Simulation summary

| compound | system | functional | remark | result |
|---|---|---|---|---|
| amorphous In-Zn oxide (In:Zn = 1:5) | O atom (of a hydroxyl; neighbours Zn at 1.99 Å (which has 4 O), Zn at 2.15 Å (4 O), Zn at 2.18 Å (5 O); H at 0.997 Å; 1.0 Å from the defect) at interstitial H (charge +1; as a hydroxyl; nearest metals Zn at 2.2 Å, Zn at 2.4 Å, Zn at 2.6 Å, Zn at 2.7 Å and In at 2.8 Å) | r²SCAN with a full core hole | such values missed their lab check; a learned potential made the glass | E$_{onset}$(with defect) − E$_{onset}$(without defect) for the same atom's O K-edge absorption 2.07 eV; O K-edge XAS centroid shift vs. the same atom in the defect-free structure 0.73 eV |
| CuAu-type GaInAs$_{2}$ | point defect Cu$_{Ga}$, N↑ − N↓ equivalent to 1 μB at q = -1 and 0 μB at q = -2 | HSE | - | (2-/-) charge transition level above the VBM 0.46 eV; (2-/-) charge transition level below the CBM 0.17 eV |
| short-circuited Mo(110)/HfO$_{2}$(001)/Mo(110) capacitor with a polar Pca2_1 film | 8 cation planes thick, bcc Mo strained to fit the film, abrupt single-domain model, polarization counted from cubic fluorite, with 1/2 O added for each outermost cation at its top interface, polarized away from the top interface, at the interface that the polarization points toward | r²SCAN+rVV10 | not checked against measurements | areal density of O(film)–Mo(electrode) contacts 8.9 per nm²; minimum O(film)–Mo(electrode) interatomic distance d$_{min}$ 2.06 Å; mean separation of film O and electrode Mo atoms in contact across the interface 2.14 Å; areal density of Hf(film)–Mo(electrode) contacts 28.0 per nm²; minimum Hf(film)–Mo(electrode) interatomic distance d$_{min}$ 2.81 Å; mean separation of film Hf and electrode Mo atoms in contact across the interface 3.22 Å |
| Zn2SnO4 (P4122) with Ti on 3.12% of the Zn sites (7.7×10²⁰ cm⁻³) | periodic array of neutral dopants, site beside 6 O, at the undoped r2SCAN lattice, no spin-orbit coupling | LAK on r²SCAN geometries | the same calculation in HSE06 missed its lab check | ΔE$_{BM}$ (pristine host, rigid-band model, equal electron density) 0.942 eV; m*$_{e}$,opt of the undoped host in the RBA at matched carrier density 0.400 m_e; rigid-band unscreened plasma energy of the pristine host at equal electron density 1.63 eV |